Calculated properties

DFT-HSE06 predicts that LiInP (P$\bar{3}$m1) has a volume per atom of 20.8 Å³ per atom.

Stillinger-Weber (force field) predicts that Cd6Se2TeS3 (P1) has a wavenumber of the lowest-lying optical phonon at the Brillouin zone centre (negative if imaginary) of 77.48 cm^-1.